Computed values

[DFT (LDA)] chromium niobate (CrNbO4) (space group I-4m2, tetragonal), +3% biaxial strain in the (001) plane: average DOS within approximately ±0.2 eV of the Fermi level = 0.096 states/eV per atom, spin polarization P close to the Fermi level = 66.10 %, largest local spin magnetic moment μ_spin = 2.719 μ_B
[DFT-PBEsol] Mg2Zn2STe3 (space group Pm), +1.6% biaxial strain in the (001) plane, other dimensions held: average electron effective mass = 0.11 mₑ
[DFT-PBEsol] AlGa3O6 (space group Cm, monoclinic): atomic volume = 10.2 Å^3/atom
[DFT-PBE] BaMoP2O8 (space group C2/m, monoclinic), +0.8% biaxial strain in the (001) plane (remark: doubtful): average DOS within approximately ±0.4 eV of the Fermi level = 0.229 states/eV per atom, spin polarization P close to the Fermi level = 99.67 %
[DFT (LDA)] rhombohedral trinickel diselenide (space group R32, rhombohedral): lowest zone-center optical phonon frequency (negative if imaginary) = 160.5 cm⁻¹
[DFT-PBE] CsTiF3 (space group Pm-3m, cubic): atomic volume = 16.7 Å^3/atom
[DFT-PBEsol] In2AlN2As (space group Imm2, orthorhombic): density = 5.803 g/cm3, average nearest-neighbour interatomic distance = 2.075 Å, unit-cell parameter a = 3.674 Å, b-axis length = 10.59 Å, length of lattice vector c = 5.291 Å, mean distance d_avg of the 4 nearest atoms from the N site = 2.124 Å
[r²SCAN+D3(BJ)] CdAl2SnO6 (space group P-3m1, trigonal), +0.75% biaxial strain in the (0001) plane (remark: doubtful: two programs disagree under rev-vdW-DF2): length of lattice vector c = 13.13 Å
[hybrid DFT (HSE06)] Al5PAs4 (space group R3m, rhombohedral), on the lattice of Ga5PAs4: calculated direct gap Eg,dir = 2.932 eV
[DFT-PBE] Tl2PBr (space group P4/mmm), on the lattice of Sc2PBr: average DOS within approximately ±0.2 eV of the Fermi level = 0.330 states/eV per atom, average Fermi velocity = 7.914 10⁵ m/s
[SevenNet-l3i5 (machine-learned potential)] SiSn (space group R-3m, rhombohedral): ΔHf = 0.17 eV atom⁻¹
[MACE-MPA-0 (machine-learned potential)] Na5CoSO2 (space group P4/mmm), -1% biaxial strain in the (001) plane: energy relative to the unstrained structure = 0.860 meV/atom, direction-averaged in-plane stress σip (positive for tension) = -0.715 GPa
[DFT-PBE] cubic barium stannate (space group Pm-3m, cubic), started as P4mm: calculated direct gap Eg,dir = 1.261 eV [experimental value: smallest direct gap = 3.5 eV (cubic perovskite, approximate)]
[DFT-PBEsol] chromium(III) chloride (CrCl3), nanosheet, +2% biaxial strain in its plane (remark: without LO-TO splitting): highest Γ-point phonon frequency = 370 cm⁻¹
[DFT-PBE] Ag2CaO2 (space group C2/c, monoclinic): density = 5.072 g/cm3, average nearest-neighbour interatomic distance = 2.123 Å, unit-cell parameter a = 8.774 Å, b-axis length = 9.332 Å, length of lattice vector c = 6.357 Å, β (conventional cell) = 133.6 °
[DFT-PBEsol] H2Hg2SiO5 (space group Imm2, orthorhombic): ΔHf = -1.24 eV atom⁻¹